{"compound": "Ag diffusion along the coincidence interface of Cu(111) with Ti(0001)", "system": "matched at 4:3 surface cells, rotated by 30°, Ti strained by -0.6% and -0.6%", "method": "PBEsol", "remark": "the same calculation in r2SCAN missed its lab check; an idealized interface", "relative energy of substitutional Ag, referenced to the most stable Ag state there [eV]": 0.00, "energy of the Ag–vacancy pair on the Cu lattice sites above the Ag ground-state configuration there [eV]": 0.66}